{"formula": "surface reaction cyclo[CH(O)CH₂CH₂CHCHCH](ads) → chd(ads) + O(ads) on Ru(0001)", "case": "chd: 1,3-cyclohexadiene", "xc": "rev-vdW-DF2", "remark": "this method missed its lab check", "activation barrier from the adsorbed reactant [eV]": 0.63}
{"formula": "the reaction BH3* → BH2* + H* on Mo(110) precovered with 1.7 (CH3)3CN per nm²", "case": "1.75 nm² cell", "xc": "RPBE//rev-vdW-DF2", "activation barrier from the adsorbed reactant [eV]": 0.33, "reverse activation barrier from the separately adsorbed products [eV]": 0.62}